Computed values

| compound | space group | method | remark | result | measured |
|---|---|---|---|---|---|
| hexagonal BaAuPb | No. 194 | r2SCAN meta-GGA | - | total magnetic moment per atom 0.00 Bohr magnetons per atom | - |
| trigonal Mg2Si | No. 157 | GGA-PBE | - | total magnetic moment per atom 0.00 Bohr magnetons per atom | - |
| Cs2TaNF4 | P4mm | r2SCAN+rVV10 | - | average volume per atom 22.1 Å³/atom | - |
| orthorhombic TaCCl | No. 59 | r2SCAN+rVV10 | - | heat of formation -0.79 eV per atom | - |
| GdRu4Sn3 | Im-3m | r2SCAN meta-GGA | the magnetic order is undecided | largest atomic magnetic moment 6.98 Bohr magnetons; magnetisation μ_0M 0.60 T; magnitude of the spin polarisation of the Fermi-level density of states 0.0 %; magnetic energy difference ΔE = E_other − E_FM (lowest-energy other order) 2 meV per magnetic atom | - |
| tetragonal Ba4CoO5 | No. 129 | r2SCAN meta-GGA | - | total magnetic moment per atom 0.00 Bohr magnetons per atom | - |
| FeSbO4 | Cmmm | r2SCAN+rVV10 | - | total magnetic moment per atom 0.00 Bohr magnetons per atom | - |
| cubic SmInGa6 | No. 225 | the learned potential PET-OMat, at its own relaxed structure and not DFT's | - | MLIP-relaxed volume 21.59 Å³/atom; MLIP formation energy (MLIP-relaxed structures) -0.182 eV per atom; ΔE_MLIP vs. competing phases (all phases MLIP-relaxed) 109 meV per atom | - |
| tetragonal Sn | No. 96 | r2SCAN meta-GGA | - | ρ_calc 6.36 g/cc; decomposition energy ΔE_d (compound minus competing phases) 88 meV per atom; atomization energy per atom 3.17 eV per atom | Sn (A5, I41/amd): density = 7.3 g/cm³ (298 K); Sn (I41/amd): cohesive energy = 302.1 kJ/mol (enthalpy of atomization at 298 K) |
| alpha-Cd3TeO6 | - | GGA-PBE | - | calculated band gap E_g 0.55 eV | - |
| triclinic Li8Tc6O25 | No. 1 | r2SCAN meta-GGA | - | heat of formation -1.79 eV per atom | - |
| rhombohedral CaTiO3 | No. 161 | r2SCAN+U | - | total magnetic moment per atom 0.00 Bohr magnetons per atom | - |
| monoclinic CuMnF4 | No. 14 | HSE06 hybrid DFT | - | heat of formation -2.39 eV per atom | - |
| aragonite-type SrCO3 | - | DD-r2SCANH with spin-orbit coupling | - | calculated band gap E_g 8.91 eV | - |
| CdGa2Te4 | I-42m | HSEsol | - | heat of formation -0.45 eV per atom | - |
| hexagonal Fe3V2O8 | No. 186 | a learned potential, on a structure that the potential relaxed and DFT didn't | - | equilibrium volume V_0 from ML force field relaxation only (no DFT relaxation) 10.51 Å³/atom; energy of formation ΔE_f from a machine-learned interatomic potential at the geometry optimized with that potential rather than DFT -2.005 eV per atom; energy relative to competing phases from a machine-learning potential, on a geometry optimized with the potential but not with DFT 82 meV per atom | - |